DFT results

## Mo<sub>2</sub>SSe<sub>3</sub>, two-dimensional (2D) nanosheet
r²SCAN results
remark: doubtful
electron affinity: 4.28 eV

## GeO<sub>4</sub>Sn, two-dimensional (2D) nanosheet
PBE+D3(BJ) results
electron affinity: 6.14 eV

## Br<sub>6</sub>CrFe, two-dimensional (2D) nanosheet, under an in-plane biaxial strain of -0.8%
GGA-PBE results
remark: not the ground state
electron affinity: 6.07 eV

## PtS<sub>2</sub>, two-dimensional (2D) nanosheet
GGA-PBE results
electron affinity: 4.61 eV

## Sb2Te3, sheet
GGA-PBE results
electron affinity: 4.36 eV

## FH<sub>6</sub>PSi, two-dimensional (2D) nanosheet
r²SCAN results
remark: doubtful
electron affinity: 1.89 eV

## Pb2SSe, sheet
GGA-PBE results
remark: doubtful
electron affinity: 2.99 eV

## Cl<sub>2</sub>InTe<sub>2</sub>Y, two-dimensional (2D) nanosheet, under an in-plane biaxial strain of +1.2%
GGA-PBE results
remark: doubtful
electron affinity: 3.93 eV

## HfS<sub>4</sub>Sn, two-dimensional (2D) nanosheet
GGA-PBEsol results
electron affinity: 6.26 eV

## MoSe2, sheet, on the lattice of NbSe2
GGA-PBEsol results
electron affinity: 4.44 eV

## ZrHfS2Se2, sheet
GGA-PBE results
electron affinity: 5.14 eV

## SSeZr, two-dimensional (2D) nanosheet
r²SCAN results
remark: doubtful
electron affinity: 5.71 eV

## OPb, two-dimensional (2D) nanosheet, under an in-plane biaxial strain of +0.5%
GGA-PBE results
electron affinity: 1.70 eV

## Se<sub>2</sub>Sn, two-dimensional (2D) nanosheet, under an in-plane biaxial strain of -1.2%
HSE06@PBE results
electron affinity: 5.04 eV

## GeSb<sub>2</sub>SeTe<sub>3</sub>, two-dimensional (2D) nanosheet, uniaxial strain of -1% parallel to the shortest primitive vector
PBE0@PBE results
remark: doubtful
electron affinity: 4.71 eV

## Ba<sub>3</sub>O<sub>6</sub>S, two-dimensional (2D) nanosheet
DFT-LDA results
electron affinity: 1.74 eV